| Crystal | Symmetry | Case | Method | Remark | Result | lab value |
|---|---|---|---|---|---|---|
| Pt3Rh | No. 221 | at 6 GPa | r2SCAN | - | density of states within about 0.2 eV of the Fermi energy 1.692 states/eV per atom; average electron speed at the Fermi level 3.286 10⁵ m/s | - |
| D019 Fe3Ga | No. 194 | +0.8% uniaxial strain along [0001] | r2SCAN+SOC | - | net spin moment 1.80 μ_B/atom | - |
| rhombohedral scandium(III) fluoride | No. 167 | - | r2SCAN | - | heat of formation -4.26 eV atom⁻¹ | ScF3 (Pm-3m): formation enthalpy = -1629.2 kJ/mol, or -4.2214 eV/atom (298 K) |
| SrCuAgGeSSe3 | No. 1 | - | r2SCAN | - | V/N 23.8 A^3/atom | - |
| Al3BP3As | No. 25 | - | r2SCAN | - | min. optical phonon freq. at Γ (imag. as negative) 100.4 cm-1; average lattice thermal conductivity at room temperature 34.13 W m-1 K-1; orientation-averaged phonon thermal conductivity at room temperature for isotopically pure material 34.24 W m-1 K-1 | - |
| CaMg2Sb2O8 | No. 147 | - | PBEsol | without LO-TO splitting | maximum zone-center phonon frequency (no LO-TO splitting) 907 cm-1 | - |
| Li4AuI2Cl | P2/m | - | MACE-MPA-0+D3(BJ) (machine-learned potential) | - | heat of formation -1.23 eV atom⁻¹ | - |
| Ba2MgF6 | No. 139 | - | WC | - | heat of formation -3.94 eV atom⁻¹ | - |
| ZnSn5 | No. 65 | - | BEEF-vdW | - | density of states within about 0.2 eV of the Fermi energy 0.559 states/eV per atom | - |
| In2GaAlSe4 | C2 | +1.5% biaxial strain in the (001) plane | HSE06 | - | theoretical E_g (direct) 2.306 eV | - |
| LaFI2 | No. 194 | - | PBEsol+D3 | - | min. optical phonon freq. at Γ (imag. as negative) 22.80 cm-1 | - |
| CaAg2P | No. 8 | - | HISS | - | density of states within about 0.2 eV of the Fermi energy 0.328 states/eV per atom; average electron speed at the Fermi level 5.392 10⁵ m/s; shear modulus (VRH average) 12.02 GPa; E_Hill 33.56 GPa; ν_H 0.396; longitudinal sound velocity v_l (polycrystalline) 3.663 km/s | - |